Calculated properties

When CoO4Te in P2_1/c, #14 (face: (1 0 0)) is calculated with r²SCAN, with faces that a learned potential relaxed and DFT didn't, the 5 nm particle formation energy from slabs optimized with a machine learning potential rather than DFT is -1.015 eV/atom.

When Nb2Cu in Fmmm is calculated with GGA-PBEsol, the volume is 15.5 Å³/atom.

We ran r2SCAN meta-GGA on Co2Pd in I4/mmm, #139 and found that its maximum local moment m_max is 2.06 μB, its volume magnetization μ0M is 1.32 T, its abs((N_↑ − N_↓)/(N_↑ + N_↓)) at EF is 65 % and its energy of the lowest non-ferromagnetic order relative to the ferromagnetic state is 32 meV per magnetic atom.

When Rb3Pd4F12 in Im-3m is calculated with r²SCAN+rVV10, the formation energy from the elements is -2.01 eV/atom.

We ran r2SCAN meta-GGA on CdHgOSe in Pca2_1, #29 and found that its net magnetic moment μ is 0.00 μ_B/atom.

When the (010) surface of BaBe2Si2O7 in Pmn21 is calculated with band alignment (HSE06, as a correction to r²SCAN) (remark: about 0.6 eV less on a face of like energy), the valence-band discontinuity ΔEv seen by holes from InP (HSE06 hybrid functional) is 2.18 eV and the minimum carrier injection barrier from InP at the lowest-energy surface in HSE06 is 2.18 eV.

When ordered Mg0.5Zn0.5TiO3 in R3, #146 is calculated with HSE06 hybrid DFT, the theoretical band gap Eg is 5.04 eV.

We ran GW (G0W0@r²SCAN) on Br9CsZr2 in P2/c, #13 and found that its theoretical band gap Eg is 4.85 eV.